According to r²SCAN+rVV10, the Sr<sub>Sb</sub> defect in orthorhombic Sb<sub>2</sub>Se<sub>3</sub> (Pnma, No. 62) (on the 4c site with 6 Se neighbours at a mean 2.95 Å) has a d<sub>NN</sub>(Sr–Se) at q = +1 of 3.04 Å, a distance of the Sr atom from the lattice site, charge +1 of 0.70 Å, a d<sub>NN</sub>(Sr–Se) at q = -1 of 3.07 Å and a distance of the Sr atom from the lattice site, charge -1 of 0.43 Å.